DFT results

With r2SCAN+rVV10, we obtain for triclinic La3SnSb4S12 [No. 1] (remark: the magnetic order is undecided) a net spin moment of 0.1 Bohr magnetons per atom.
Calculations on monoclinic YAgTh2Te6 [No. 12] with r2SCAN+D4 yield a net spin moment of 0.0 Bohr magnetons per atom.
With DFT-r2SCAN, we obtain for tetragonal Bi2NiO4 [No. 130] a net spin moment of 0.0 Bohr magnetons per atom.
Calculations on MnUO4 [Cmmm] with r2SCAN+U yield a net spin moment of 0.8 Bohr magnetons per atom.
With DFT-r2SCAN, we obtain for orthorhombic WSi2O7 [No. 51] a net spin moment of 0.0 Bohr magnetons per atom.
With DFT-r2SCAN, we obtain for tetragonal MgGaAlSnN4 [No. 82] a net spin moment of 0.0 Bohr magnetons per atom.
With r2SCAN+rVV10, we obtain for monoclinic ordered AgAlSe0.5S1.5 [No. 5] a net spin moment of 0.0 Bohr magnetons per atom.
With DFT-r2SCAN, we obtain for monoclinic ordered Cs2Li2CuGaSe2.5S1.5 [No. 5] a net spin moment of 0.0 Bohr magnetons per atom.
Calculations on monoclinic ordered Cd0.25Zn0.75O [No. 8] with r2SCAN+rVV10 yield a net spin moment of 0.0 Bohr magnetons per atom.
With DFT-HSE06, we obtain for monoclinic Ca8Gd15AuO32 [No. 12] (remark: the magnetic order is undecided) a net spin moment of 0.1 Bohr magnetons per atom.
With DFT-HSE06, we obtain for monoclinic Cd2Zn4(NH2)3F9 [No. 4] a net spin moment of 0.0 Bohr magnetons per atom.
Calculations on trigonal ordered AlAs0.5P0.5 [No. 156] with DFT-r2SCAN yield a net spin moment of 0.0 Bohr magnetons per atom.